Computed values

[binary-encounter-Bethe (BEB) theory on Hartree-Fock orbitals with an ωB97M-V threshold] gaseous Fe(acac), name: (acetylacetonato)iron (remark: not checked against measurements; Hartree-Fock's electronic state may differ from DFT's; a ground state's spin is unsure): σ_ion (total, electron impact, 8 eV) = 0.486 Å², σ_ion (total, electron impact, 10 eV) = 1.12 Å², σ_ion (total, electron impact, 12 eV) = 1.85 Å², σ_ion (total, electron impact, 15 eV) = 3.06 Å², σ_ion (total, electron impact, 20 eV) = 6.00 Å², σ_ion (total, electron impact, 30 eV) = 10.8 Å²
[DFT (r2SCAN)] amorphous In-Ga-Zn-O (In:Ga:Zn = 4:2:3), In atom (bonded to 6 O; 3.96 Å from the defect) at interstitial H (charge +1; as a hydroxyl; nearest metals In at 2.6 Å, In at 2.6 Å, In at 2.7 Å, Ga at 2.8 Å and In at 3.0 Å) (remark: such values missed their lab check, which had only other elements; a learned potential made the glass): ¹¹⁵In NQCC (C_Q) = 193 MHz, η (EFG) = 0.81
[DFT (r2SCAN)] alpha-Ge, complex formed by oxygen at an interstitial site and oxygen at an interstitial site (Oᵢ–Oᵢ), at the measured lattice, charge 0, Cs symmetry, local vibrational mode: the 4th highest of 4, shared by the defect's O and O: fractional contribution to the mode's kinetic energy from the defect's other oxygen atom = 0.46, mode kinetic energy fraction on one of the two defect O atoms = 0.24, fraction of the mode's kinetic energy on a Ge atom 1.80 Å from the defect's O atom (larger fraction of 2 such atoms) = 0.12, mode KE fraction on one Ge (1.77 Å from defect O) = 0.12, lesser of the fractional contributions to the mode kinetic energy from the 2 Ge neighbours 1.80 Å away from the O of the defect = 0.07, displacement angle θ relative to ⟨111⟩ (other O of the two in the defect) = 23 °
[DFT (r2SCAN)] amorphous In-Ga-Zn-O (In:Ga:Zn = 2:1:1), Ga atom (bonded to 4 O; 3.55 Å from the defect) at an O vacancy holding two H (charge +2; as one H on metal and a hydroxyl; the missing O was bonded to 2 Ga and 1 Zn; nearest metals Ga at 1.8 Å, Ga at 1.9 Å, Zn at 2.1 Å, Ga at 2.5 Å and Ga at 3.7 Å) (remark: not checked against measurements; a learned potential made the glass; without the cell's charged background, about 0.2 eV higher per unit of positive charge; with the core hole its sign may differ): initial-state Ga 1s binding energy relative to the average for gallium in the defect-free film = -0.12 eV, initial-state Ga 1s core-level shift (CLS) from the same atom's binding energy in the pristine structure = -0.10 eV
[r2SCAN+rVV10] amorphous AlOF model, top Al atom (originally bonded to 4 F and 2 O) carrying 3 acac (the surface has 3 F fewer), in a rebuilt form of the surface, 1.39 nm² cell (remark: a state may be metastable; crowded by its periodic images; one site of one small amorphous model): Bader net atomic charge (NAC) of Al = 2.62 e, net Bader charge of all ligands = -2.59 e, outward displacement of the Al atom = 2.64 Å, shortest Al-surface bond distance, d_min = 1.86 Å, residual coordination number of the Al atom to the surface = 1
[hybrid DFT (HSE06)] HfO₂ in the tetragonal P42/nmc structure with Ca replacing 9.38% of the cations, charge-balanced by vacancies on 4.69% of the O sites, stress-free, one quasi-random Hf29Ca3O61 cell (remark: not checked against measurements; the tetragonal cell is distorted, and is tetragonal only on average; nearer to cubic than to tetragonal): computed band gap (counting any defect levels) = 5.80 eV
[ωB97X-D3(BJ)] gaseous CF2ClI⁺, doublet, cation of: chlorodifluoroiodomethane: zero-point vibrational energy = 0.332 eV, lowest vibrational frequency in the harmonic approximation = 115 cm^-1, highest harmonic vibrational frequency = 1318 cm^-1
[DFT (PBEsol)] fcc Au, diffusion of the Ti_{Au}-v_{Au} complex, path: the lowest for long-range travel: migration energy barrier = 1.33 eV
[r2SCAN+rVV10] Er-substituted AlN in the rocksalt structure (Er cation-site fraction 16.7%), stress-free, one quasi-random Al40Er8N48 cell (remark: this method missed its lab check): total energy relative to the wurtzite structure = 358.1 meV per formula unit
[optB88-vdW//rev-vdW-DF2] ligand detachment step Al(N(CH₃)₃)(a) → Al(a) + N(CH₃)₃(a) on the Co(0001) slab (remark: this method puts whole depositions too far uphill): reaction energy for separately adsorbed reactants and products = 0.35 eV
[ωB97M-V//ωB97X-D3(BJ)] the gas-phase dissociation ZnEt(NEt2)⁻ → ZnEt⁻ + NEt2 (remark: not checked against measurements; the ion is at best metastable): energy of dissociation at 0 K = 1.82 eV
[harmonic transition-state theory on RPBE//rev-vdW-DF2] elementary step TaNBr₄* → TaNBr₃* + Br* on the N-terminated (10-11) surface of ε-phase TaN: log10(kf/s⁻¹) at 200 °C = 10.3, log10(kf/s⁻¹) at 300 °C = 10.6, log10(kf/s⁻¹) at 400 °C = 10.9, log10 of the reverse rate constant in s⁻¹ at 300 °C, per site at unit coverages = -2.2